First-principles data

r2SCAN+rVV10 run on NpNiTlSe3 (space group No. 11) finished: mean atomic volume = 27 A^3/atom
r2SCAN+rVV10 run on Ag5Sn2Te7 (space group C2), 119Sn Mössbauer spectrum finished: δ(Sn) relative to CaSnO3 or SnO2 = 2.01 mm/s, QS(Sn) = -0.64 mm/s, Vzz(Sn) = 7.67 ×10²¹ V/m², asymmetry parameter η of the Sn EFG tensor = 0.10
r2SCAN+rVV10 run on K2LiLuAs2 (space group Ibam) finished: hull distance = 0.0 meV atom⁻¹, energy of cohesion = 3.33 eV per atom, crystallographic density Dx = 4.03 g/cm^3
r2SCAN run on Ni3SrGe2 (space group No. 12) finished: interband imaginary permittivity ε″ at 3 eV = 8.0, interband imaginary permittivity ε″ at 5 eV = 6.2
r2SCAN+rVV10 shifted to the HSE06 gap run on Er2SmNa3Te6 (space group No. 12) finished: refractive index at 589 nm normal to the ab plane = 2.73, index of refraction along b at a wavelength of 589 nm = 3.05, RI at 589 nm (along a) = 3.05
r2SCAN run on HgPdSm (space group No. 189) (remark: metallic, and in good metals electrons carry most of the heat) finished: Pugh's ratio B/G = 3.46, vl = 3.36 km s⁻¹, vt = 1.53 km s⁻¹, average elastic wave velocity vm = 1.73 km s⁻¹, TD = 183 K, κph,min = 0.45 W/(m·K)
r2SCAN run on In6HfY (space group No. 123) finished: number of 5p electrons per indium atom in filled states = 2.0, centre of gravity of the occupied In 5p states with respect to the Fermi energy = -3.65 eV
r2SCAN run on Hf4FeRh3 (space group P4/mmm) finished: mean atomic volume = 17 A^3/atom
r2SCAN run on Zn3Ni2Sr2 (space group No. 12) finished: electronic DOS at the Fermi energy = 0.51 per eV per atom
HSE06 run on ZrIn3Se6 (space group No. 11) finished: calculated band-gap energy (incl. SOC) = 0.00 eV
r2SCAN+rVV10 run on Sc3CI5 (space group P-1) finished: calculated min. direct gap = 0.65 eV, calculated band-gap energy (incl. SOC) = 0.58 eV
r2SCAN run on Sn4ZnPt3Y2 (space group No. 115) finished: enthalpy of formation = -0.7 eV per atom
r2SCAN+U run on PdCoBiO6 (space group No. 163) finished: calculated band gap = 0.0 eV
r2SCAN run on MoVB3 (space group No. 63) finished: bulk modulus = 308 GPa
r2SCAN run on InZnCu6 (space group No. 187) finished: minimum Cu–Cu interatomic distance = 2.51 Å, shortest Cu–Zn bond length = 2.63 Å, shortest Cu–In bond length = 2.64 Å
r2SCAN run on silver hexaselenohypodiphosphate (space group No. 19) finished: shortest P–Se bond length = 2.18 Å, shortest Ag–Se bond length = 2.65 Å
r2SCAN run on TiCu5Zn2 (space group I4/mmm) finished: mean atomic volume = 13 A^3/atom
r2SCAN run on CoMn3Nb2 (space group No. 194) finished: Nb 4d PDOS at EF (states/eV/Nb atom) = 0.94, Mn 3d PDOS at EF (states/eV/Mn atom) = 0.57, Co 3d PDOS at EF (states/eV/Co atom) = 0.59
r2SCAN run on IrMgBaSi (space group No. 129) finished: CIELAB lightness L* = 71, CIE 1976 a* coordinate = 2, b* = 10, colour coordinate C* (CIELAB) = 10
r2SCAN run on CoMoTa2 (space group No. 123) finished: electronic DOS at the Fermi energy = 0.54 per eV per atom
r2SCAN run on Pd15Mg4Te (space group No. 123) finished: bare conduction-electron plasma energy Ep = 3.66 eV, lowest of the three principal unscreened plasma energies = 3.27 eV, plasmonic quality factor −ε1/ε2 at 633 nm = 0.25, αs (opaque sample) = 34 %, luminous transmittance of a 10 nm thick film = 22 %, width of the hyperbolic frequency range = 0.00 eV
r2SCAN run on Zr6FeIn2 (space group P-62m) finished: fractional change in magnetic moment per fractional change in volume = 3.25, incompressibility K = 97.3 GPa
r2SCAN run on GaV4Nb (space group No. 65) finished: bulk modulus = 124 GPa
r2SCAN+rVV10 run on PdBa4TeI2 (space group No. 10) finished: Ba 5d PDOS at EF (states/eV/Ba atom) = 0.79, Pd 4d PDOS at EF (states/eV/Pd atom) = 0.090, Te 5s PDOS at EF (states/eV/Te atom) = 0.007, Te 5p PDOS at EF (states/eV/Te atom) = 0.054, I 5p PDOS at EF (states/eV/I atom) = 0.040